Computed values

We ran PET-OMat-S+D3(BJ) (machine-learned potential) on tetragonal ordered TiFeRhGa0.5Al0.5 (space group P-4m2) and found that its average volume per atom is 12.8 Å^3/atom.
We ran GGA-PBEsol on tetragonal ordered Sr0.5Ca0.5Ni4Sn2 (space group I422) and found that its average volume per atom is 16.3 Å^3/atom.